Calculations on Al3FeTiZr (space group R3m) with r2SCAN (remark: doubtful) yield a lattice constant a of 5.189 Å, a lattice constant c of 12.40 Å, a density of 4.751 g/cm³ and a mean distance to the nearest neighbour of 2.692 Å.